hexagonal Nd2O3 (01-11) surface; the study of adsorption in HSE06 (starting from r2SCAN's structures); adsorption energy of C by HSE06: 5.02 eV
Be10Ge3Te16 (space group P-43n, No. 218); r2SCAN+rVV10; volume: 25.4 Å³/atom
SiOS3 (space group R-3, No. 148); r2SCAN+rVV10; shear modulus: 11 GPa; Young's modulus: 27 GPa
BiSbO3 (space group P21/c, No. 14), Sn on the Sb site; the study of a defect (r2SCAN+rVV10, against HSE06's band edges); defect's formation energy in mid-gap, under the growth that favours it: 1.16 eV
HfMgSm2O6 (space group P21/c, No. 14); r2SCAN, of the electrons alone, at long wavelengths; birefringence: 0.060; refractive index: 2.039
Bi15NdSbOSe10 (001) surface (space group Pm, No. 6); r²SCAN (remark: on the Se side of (001), nearest to Bi and O); barrier to splitting gaseous H2 in r2SCAN: 1.01 eV; barrier to splitting adsorbed H2 in r2SCAN: 1.13 eV; transition-state energy for splitting H2 in r2SCAN: 1.01 eV
Nb4Ga2In3Li3O8 (space group P-3, No. 147); r²SCAN; calculated band gap: 0.00 eV
Cs8La10N2S17 (space group Cm); r²SCAN; density: 4.39 g/cm³; cohesive energy: 4.91 eV/atom
CdHgAgTe3 (space group C2/m, No. 12); r²SCAN; net magnetic moment: 0.00 μB/atom
HfMg4Te6 (space group P-31m, No. 162); r2SCAN+rVV10; net magnetic moment: 0.00 μB/atom
GeO2 (space group Pbcn, No. 60); r²SCAN; calculated band gap: 2.88 eV; vs observed: GeO2 (rutile, P42/mnm): band gap = 4.68 eV
Zr4Sc19RbO4 (space group P-6m2, No. 187); r²SCAN (remark: the magnetic order is undecided); largest atomic moment: 0.50 μB; magnetisation: 0.18 T; size of the spin polarisation at Fermi level: 9 %; lead of parallel spins over the best other order: 0.0 meV per magnetic atom